Computed values

compound & case & theory & remark & result \\
\hline
CsCl-type NiAl(110) / about 10 Å of melt-quenched W2N / CsCl-type NiAl(110) junction & mean of 3 small samples, listed from the bottom up, close-packed rows parallel & DFT (r2SCAN) & this method missed its lab check; a learned potential made the glass; the film has reacted with the leads & rigid W$_{sep}$ at the weakest rigid cut 3.30 J/m^2; relaxed work of separation at the weakest rigid cut 2.49 J/m^2 \\
melt-quenched W$_{2}$C interlayer about 10 Å thick between bcc Mo(110) electrodes & the lowest in energy of 3 small samples, listed from the bottom up, close-packed rows parallel & DFT (r2SCAN) & this method missed its lab check; a learned potential made the glass; the film has reacted with the leads & rigid W$_{sep}$ at the weakest rigid cut 5.83 J/m^2; relaxed work of separation at the weakest rigid cut 4.77 J/m^2; rigid work of separation between the lower Mo and the W$_{2}$C 6.76 J/m^2; rigid W$_{sep}$ at the W$_{2}$C/upper Mo interface 6.66 J/m^2 \\